First-principles data

crystal, system, method, net spin moment of the cell [μB], largest spin moment on one atom [μB]
trirutile-type MgBi2O6, "N(O) center (site 1 of 2), 1/24 substitution", r²SCAN+D3(BJ)-ATM, 1, 0.856